Simulation summary

Within DFT-PBE, Sc₂PbSe₄ (scandium lead selenide) (space group No. 62) (at the lattice parameters of Sc₂PbS₄) is found to have a hole effective mass (harmonic mean over directions) of 0.713 m_0.

TiBrCl (space group Fddd) was studied in DFT-PBE (remark: doubtful), where its hole effective mass (harmonic mean over directions) equals 3.061 m_0.

Within PBE+D3, In3GaSe2S2 (space group P3m1) is found to have a hole effective mass (harmonic mean over directions) of 0.204 m_0.

Within DFT-PBEsol, LaLuV2O8 (space group I-4m2) (remark: doubtful) is found to have a hole effective mass (harmonic mean over directions) of 1.443 m_0.

ScInN2 (space group Pmn21) (+0.8% uniaxial strain along [001]) was studied in DFT-r2SCAN, where its hole effective mass (harmonic mean over directions) equals 1.060 m_0, its E_strain equals 0.232 meV/atom and its applied uniaxial stress (σ > 0 for tension) equals 0.631 GPa.

Within PBEsol+D3, ordered Sn₀.₂Si₀.₈C (space group No. 119) is found to have a hole effective mass (harmonic mean over directions) of 0.532 m_0.

Within DFT (LDA), GaBNP (space group No. 187) (-1% (0001) biaxial strain) is found to have a hole effective mass (harmonic mean over directions) of 0.195 m_0, an E_strain of 6.032 meV/atom and an average in-plane stress (tensile positive) of -6.223 GPa.

Within DFT-PBEsol, ordered GeZr₀.₅Ti₀.₅O₃ (space group No. 99) is found to have a hole effective mass (harmonic mean over directions) of 0.634 m_0 and an energy difference ΔE with respect to the Pmm2 phase of -7.81 meV/atom.

Within DFT-PBE, YLuAl2O6 (space group Pmma) is found to have a hole effective mass (harmonic mean over directions) of 0.996 m_0.

Within DFT-PBEsol, TiCO₄ (space group No. 186) (remark: doubtful) is found to have a hole effective mass (harmonic mean over directions) of 1.681 m_0.

ordered GaP₀.₅As₀.₅ (space group No. 31) (+2% biaxial strain in (001), no Poisson relaxation) was studied in mBJ, where its hole effective mass (harmonic mean over directions) equals 0.235 m_0.

Within DFT-PBEsol, K2NaGaAs2 (space group Ibam) (-2% biaxial strain in the (001) plane) (remark: doubtful) is found to have a hole effective mass (harmonic mean over directions) of 0.364 m_0.

Within DFT-PBE, Al4GaP4Sb (space group Cm) (-1.5% biaxial strain in the (001) plane) is found to have a hole effective mass (harmonic mean over directions) of 0.330 m_0, an E_strain of 4.058 meV/atom and an average in-plane stress (tensile positive) of -1.933 GPa.

Li₂LuCl₅ (lithium lutetium chloride) (space group No. 87) ([110] axis strained by -2.25%, remaining dimensions unchanged) was studied in DFT (LDA) (remark: doubtful), where its hole effective mass (harmonic mean over directions) equals 1.087 m_0.

ordered SnS₀.₅Se₁.₅ (space group No. 164) (-0.5% (0001) biaxial strain) was studied in GLLB-SC, where its hole effective mass (harmonic mean over directions) equals 0.572 m_0.

TaVO5 (space group P21/m) (+4.5% shear strain between [100] and [010]) was studied in SCAN, where its hole effective mass (harmonic mean over directions) equals 2.510 m_0.

SrAl₂HfO₆ (strontium aluminum hafnium oxide) (space group No. 44) was studied in DFT-r2SCAN (remark: doubtful), where its hole effective mass (harmonic mean over directions) equals 1.262 m_0.

A nanosheet of Sb₂AsPO₈ was studied in r²SCAN+D4 (remark: doubtful), where its hole effective mass (harmonic mean over directions) equals 0.870 m_0.

AlSb (space group F-43m) (+2.4% biaxial strain in the (111) plane) was studied in DFT-PBE, where its hole effective mass (harmonic mean over directions) equals 0.148 m_0, its E_strain equals 11.11 meV/atom and its average in-plane stress (tensile positive) equals 2.443 GPa. In the lab, unstrained AlSb (zincblende, F-43m) shows a hole mass of 0.4 m_e (300 K).

TlBr (thallium bromide) (space group No. 216) (at the lattice parameters of TlCl) was studied in DFT-r2SCAN, where its hole effective mass (harmonic mean over directions) equals 1.182 m_0. Experimentally, unstrained TlBr (cubic, Pm-3m) has a hole mass of 0.7 m_e (polaron).

Within DFT-PBE, TiGe₃O₈ (space group No. 12) (at the lattice parameters of SnGe₃O₈) is found to have a hole effective mass (harmonic mean over directions) of 1.581 m_0.

cubic double perovskite BYNO was studied in DFT-PBE (remark: doubtful), where its hole effective mass (harmonic mean over directions) equals 1.455 m_0.

Ga2AlN3 (space group P3m1) (+1% biaxial strain in the (11-20) plane) was studied in DFT-PBEsol, where its hole effective mass (harmonic mean over directions) equals 0.585 m_0, its E_strain equals 2.613 meV/atom and its average in-plane stress (tensile positive) equals 3.900 GPa.

CsLuS₂ (cesium lutetium sulfide) (space group No. 166) was studied in DFT-PBEsol, where its hole effective mass (harmonic mean over directions) equals 0.486 m_0.

Within DFT (LDA), w-boron arsenide is found to have a hole effective mass (harmonic mean over directions) of 0.296 m_0.

Within DFT (LDA), ZnSiN₂ (zinc silicon nitride) (space group No. 156) is found to have a hole effective mass (harmonic mean over directions) of 0.678 m_0.

Within AM05, hexagonal gallium phosphide is found to have a hole effective mass (harmonic mean over directions) of 0.241 m_0. Experiment gives GaP (F-43m) a hole mass of 0.5 m_e (mean value).

Within DFT-PBE, M'-type lutetium tantalate (+3% (001) biaxial strain) is found to have a hole effective mass (harmonic mean over directions) of 2.197 m_0.

Within AM05, Hf₃Ge₃N₈ (space group No. 5) is found to have a hole effective mass (harmonic mean over directions) of 0.873 m_0.

CsAu₃O₂ (cesium gold oxide) (space group No. 164) (-0.75% (101̄0) biaxial strain) was studied in TPSS, where its hole effective mass (harmonic mean over directions) equals 0.623 m_0.

SnWO₅ (tin tungsten oxide) (space group No. 107) (at the lattice parameters of TiWO₅) was studied in DFT-PBE (remark: doubtful), where its hole effective mass (harmonic mean over directions) equals 1.464 m_0.

Within DFT-r2SCAN, cubic magnesium germanide (pressurized to 3 GPa) is found to have a hole effective mass (harmonic mean over directions) of 0.217 m_0 and a m.p. of 1515 K. In the lab, Mg2Ge (CaF2 type, Fm-3m) at ambient pressure shows a hole mass of 0.31 m_e (two degenerate upper valence bands, single value) and a melting point of 1115 °C (congruent, thermal analysis).